crystal; symmetry; case; method; remark; result
Ra2MgF6; I4/mmm, no. 139; -; PET-MAD-S 1.6 (machine-learned potential); -; volume 16.6 Å³ per atom
MgBeSe2; I-42d, no. 122; -; MS1; -; hole mass (harmonic mean over directions) 0.580 m_e
(100) TaGeSb surface; P4/nmm, no. 129; 9.3 Å film; LDA; -; density of states within about 0.2 eV of the Fermi level 0.613 states/eV per atom
Sc3Pd2Al3Ga; P-6, no. 174; -; PBEsol; doubtful: the cell and its end members may not have kept one structure; energy of mixing from Sc3Pd2Ga4 and Sc3Pd2Al4 in the P-6 structure -39.49 meV/atom
SrMgSi; Pnma; (100) surface, 15.5 Å film; r²SCAN; -; electron affinity 4.13 eV
Sr2GeO4 (strontium orthogermanate); Fddd, no. 70; -; PBEsol; -; formation energy -2.58 eV per atom
YbMgSn; P31m, no. 157; neutral ytterbium-on-magnesium antisite defect, 27-atom cell; r²SCAN; -; "mean outward shift of the defect site's first shell of neighbours 0.042 Å; largest shift of a host atom 0.088 Å"
antifluorite Li6CoO4; -; arsenic-for-oxygen substitution, 1 in 16; r²SCAN; -; "net spin moment of the cell 13 μB; largest spin moment on one atom 2.587 μB"